AuIn2Sn2Sb (R-3m), (11-20) surface, 10.7 Å film
functional: WC
remark: doubtful: it includes the strain energy of another functional's geometry
surface energy γ: 0.45 J/m2

LaInO (P4/nmm), (100) facet, film 4.0 angstroms in thickness
functional: HSE
remark: doubtful: it includes the strain energy of another functional's geometry
surface energy γ: 0.72 J/m2

Sc3Pt2Ag3 (P-62m), (10-10) surface, 6.3 Å film
functional: HSEsol
remark: doubtful: it includes the strain energy of another functional's geometry
surface energy γ: 1.94 J/m2

BaZnP (C2/m), (010) surface, 12.5 Å film
functional: GGA-PBEsol
surface energy γ: 0.73 J/m2

La4AsTe3 (R-3m), (10-10) facet, film 6.4 angstroms in thickness
functional: rev-vdW-DF2
remark: doubtful: it includes the strain energy of another functional's geometry
surface energy γ: 1.05 J/m2

IrNi2Sb6 (P-31m), (11-20) facet, film 13.3 angstroms in thickness
functional: GGA-PBEsol
surface energy γ: 1.18 J/m2

TaVCrC2 (R3m), (11-20) facet, film 4.5 angstroms in thickness
functional: PET-OMat-S (machine-learned potential)
surface energy γ: 2.99 J/m2

KCO2H (Cmcm), (100) facet, film 11.7 angstroms in thickness
functional: LDA
surface energy γ: 0.51 J/m2

La2PTe (R3m), (11-20) facet, film 12.7 angstroms in thickness
functional: BEEF-vdW
remark: doubtful: it includes the strain energy of another functional's geometry
surface energy γ: 0.93 J/m2

SrCa2Zn2Si2 (R-3m), (11-20) facet, film 10.4 angstroms in thickness
functional: HSE12s
remark: doubtful: it includes the strain energy of another functional's geometry
surface energy γ: 0.93 J/m2

Y2Al3Si2 (C2/m), (100) facet, film 5.0 angstroms in thickness
functional: PET-MAD-S 1.6 (machine-learned potential)
surface energy γ: 1.22 J/m2

λ-MnO2, (001) facet, film 8.0 angstroms in thickness
functional: GGA-PBEsol
remark: not the ground state
surface energy γ: 1.12 J/m2

Y2SiS (I4_1/amd), (100) facet, film 11.2 angstroms in thickness
functional: r²SCAN
surface energy γ: 0.80 J/m2

In3Al2P4As (C2), (100) facet, film 18.2 angstroms in thickness
functional: GGA-PBEsol
surface energy γ: 1.34 J/m2

Pd5Zn4Al (P4/mmm), (110) facet, film 8.8 angstroms in thickness
functional: r²SCAN
surface energy γ: 1.30 J/m2

Y3NiAl3Ge2 (P-62m), (10-10) facet, film 11.9 angstroms in thickness
functional: vdW-DF
remark: doubtful: it includes the strain energy of another functional's geometry
surface energy γ: 1.02 J/m2

Mg2Sc2MnS6 (C2/m), (110) facet, film 10.4 angstroms in thickness
functional: GGA-PBEsol
surface energy γ: 0.80 J/m2

Pt2ZnGa2 (P4/mbm), (100) facet, film 10.4 angstroms in thickness
functional: GGA-PBEsol
surface energy γ: 1.63 J/m2

TaVB4 (P6/mmm), (11-20) surface, 6.1 Å film
functional: PET-OMat-S (machine-learned potential)
surface energy γ: 2.88 J/m2

Ti4Ga5Sn (P4/m), (110) surface, 4.5 Å film
functional: r²SCAN
surface energy γ: 1.98 J/m2

Al4PAsSb2 (P3m1), (11-20) facet, film 8.3 angstroms in thickness
functional: PET-OMAD-S+D3(BJ) (machine-learned potential)
surface energy γ: 0.82 J/m2

Co2Ga2Ge (P-3m1), (10-10) surface, 13.7 Å film
functional: OFR2
remark: doubtful: it includes the strain energy of another functional's geometry
surface energy γ: 1.91 J/m2

Co2Ni8Zn (C2/m), (100) facet, film 18.2 angstroms in thickness
functional: GGA-PBEsol
surface energy γ: 3.06 J/m2

TiTa6W5 (Immm), (001) facet, film 20.5 angstroms in thickness
functional: r²SCAN
surface energy γ: 3.01 J/m2

ZrWO4 (I4_1/amd), (110) facet, film 7.0 angstroms in thickness
functional: r²SCAN
surface energy γ: 1.17 J/m2

Rh3Ga2Al2 (R-3m), (0001) facet, film 20.2 angstroms in thickness
functional: r²SCAN+SOC
surface energy γ: 1.28 J/m2

MgCdSeTe (Cc), (010) facet, film 13.2 angstroms in thickness
functional: TM
remark: doubtful: it includes the strain energy of another functional's geometry
surface energy γ: 0.37 J/m2

Mn3Ga2Al (Cmmm), (100) facet, film 5.7 angstroms in thickness
functional: HISS
remark: doubtful: it includes the strain energy of another functional's geometry
surface energy γ: 0.75 J/m2

TiNiAl2 (P3m1), (11-20) facet, film 5.6 angstroms in thickness
functional: HISS
remark: doubtful: it includes the strain energy of another functional's geometry
surface energy γ: 1.56 J/m2

YTaO4 (Pmn21), (100) surface, 8.9 Å film
functional: GGA-PBEsol
surface energy γ: 1.12 J/m2

Sr2Si (Pnma), (110) facet, film 8.6 angstroms in thickness
functional: LDA
remark: doubtful: it includes the strain energy of another functional's geometry
surface energy γ: 0.69 J/m2

LiAuH2 (R-3m), (11-20) facet, film 14.1 angstroms in thickness
functional: HSE
surface energy γ: 0.29 J/m2